First-principles data

Q: What does BEEF-vdW give for the (101) facet of ZrCo<sub>2</sub>Ni<sub>4</sub> (I4/mmm, no. 139) (slab thickness = 7.3 Å)?
A: The net magnetic moment is 0.62 μB per atom.

Q: What does DFT-r2SCAN give for an iron substitutional on rhodium in V<sub>7</sub>Rh (Im-3m, no. 229) (sublattice concentration 1/4)?
A: The substitution energy is 1.23 eV.

Task: estimate the vdW-DF3-opt1 result for the (010) facet of CsRb<sub>2</sub>LaF<sub>6</sub> (C2/m, no. 12) (slab thickness = 14.0 Å).
Answer: ionization potential 7.04 eV

Task: estimate the r2SCAN+rVV10 result for a sodium substitutional on lithium (4-fold site) in ordered K<sub>0.4</sub>Li<sub>0.6</sub>I (C2/m, no. 12) (sublattice concentration 1/9).
Answer: substitution energy 0.09 eV